First-principles data

an N vacancy with added F near the interface of h-BN on monolayer WSe2, 1.9 Å into the h-BN from interface 1
functional: HSE06+D3(BJ)
remark: one site in one model; includes a wider rearrangement of the stack; its depth differs with its charge; this method missed its lab check
+2/0 transition energy above the valence-band top of single-layer WSe$_2$: 0.06 eV